CsRb2Ge2Cl7 [C2/m]
functional: r²SCAN+rVV10 shifted to the HSE06 gap
calculated onset above band gap: 0.00 eV
onset of direct absorption at 10 per μm: 3.22 eV
direct absorption at 589 nm: 0.00 per μm
efficiency of an ideal solar cell 0.5 μm thick by direct absorption: 14.5 %

MgRhAu [Cm]
functional: r2SCAN
electrons per atom (filled shells, Rh 4d): 8.7
band centre from the Fermi level (filled shells, Rh 4d): -1.69 eV
electrons per atom (filled shells, Au 5d): 9.7
band centre from the Fermi level (filled shells, Au 5d): -4.77 eV

C8H8BrNO [P-1]
functional: r²SCAN+rVV10 shifted to the HSE06 gap
onset of direct absorption at 1 per μm: 4.16 eV
calculated onset above band gap: 0.02 eV
onset of direct absorption at 10 per μm: 4.16 eV
direct absorption at 589 nm: 0.00 per μm
efficiency of an ideal solar cell 0.5 μm thick by direct absorption: 0.0 %

Ce3PbSn6 [Cmmm]
functional: r2SCAN
field gradient Vzz (Pb): 46.5 ×10²¹ V/m²
field gradient's asymmetry (Pb): 0.00

KBiMnCl6 [P-31c]
functional: r²SCAN+U+rVV10
electron mass (in the ab plane): 1.2 m_e
electron mass (along c): 5.4 m_e

Ca3Rh2P2 [Pbcm]
functional: r2SCAN
plasma frequency: 2.47 eV
rms Fermi velocity: 4.53 ×10⁵ m/s
resistivity times mean free path: 38.4 ×10⁻¹⁶ Ω m²
lowest plasma frequency: 0.81 eV
highest plasma frequency: 3.69 eV
resistivity times mean free path along best axis: 18.6 ×10⁻¹⁶ Ω m²

SmPd3S4 [Pm-3n]
functional: r2SCAN
nearest neighbours (Pd–S): 2.37 Å
nearest neighbours (Sm–S): 2.90 Å

ZnAl2O4 spinel [Fd-3m]
functional: r²SCAN shifted to the HSE06 gap
refractive index at long wavelengths: 1.74
electronic permittivity: 3.02
refractive index at 589 nm: 1.75
Abbe number: 69
onset of direct absorption at 1 per μm: 6.00 eV
calculated onset above band gap: 0.01 eV
experimental value: refractive index 1.8 (gahnite, at 589 nm, approximate value)

CsUSe2F [P2_1/m]
functional: r²SCAN+rVV10
nearest neighbours (U–F): 2.10 Å
nearest neighbours (U–Se): 2.81 Å
nearest neighbours (Cs–F): 2.92 Å

Na2InAlS4 [I-4]
functional: HSE06
calculated least direct gap: 3.77 eV
calculated band gap with spin-orbit coupling: 3.77 eV

Ca2Ni5Sb3 [Cmc21]
functional: r2SCAN
states at the Fermi level: 0.52 per eV per atom

V2Pt9In [P4/mmm]
functional: r2SCAN
volume: 15.2 Å³ per atom